First-principles data

According to ωB97M-V//ωB97X-D3(BJ), the gas-phase ion-pair formation e⁻ + Me-amd → CH3NC(CH3)NCH2⁺ + H⁻ + e⁻ (parent molecule: the neutral radical of the N,N'-dimethylacetamidinato ligand) (remark: not checked against measurements) has a 0 K thermochemical limit for the reaction of 9.34 eV.
According to r²SCAN, a Ga atom (bonded to 5 O; to 4 O without the defect; 2.44 Å from the defect) at an O vacancy holding two H (charge +2; as one H on metal and a hydroxyl; the missing O was bonded to 2 In and 2 Zn; nearest metals Zn at 1.7 Å, Zn at 1.9 Å, In at 2.9 Å, In at 3.4 Å and Ga at 3.5 Å) in melt-quenched amorphous InGaZnO4 (quench rate 270 K/ps) (remark: not checked against measurements; a learned potential made the glass; includes a lasting rearrangement of the glass; without the cell's charged background, about 0.2 eV higher per unit of positive charge; with the core hole its sign may differ) has an initial-state ΔBE(Ga 1s) vs. the Ga mean in the defect-free film of -0.05 eV and an initial-state contribution to the Ga 1s binding energy shift, referenced to the same atom with no defect present of 0.09 eV.